{"formula": "B substituting for Si at the coincidence interface of B20 CoSi(001) with Ta-terminated WC-type TaN(0001)", "case": "most stable site, one solute atom per 1.54 nm², matched at 8:21 surface cells, rotated by 0°, TaN strained by -0.5% and -1.5%", "xc": "r²SCAN", "remark": "an idealized interface, with no sites tried inside the TaN; the host has moments that may be an artifact; the interface was relaxed in a higher electronic state", "shortest B–Co interatomic distance involving the solute [Å]": 1.97, "shortest B–Si interatomic distance involving the solute [Å]": 2.32, "shortest B–Ta interatomic distance involving the solute [Å]": 2.46, "Bader partial charge of the B impurity atom [e]": -0.39, "Hirshfeld spin moment of the B solute [μB]": 0.00, "Voronoi atomic volume of segregated B [Å³]": 9.3}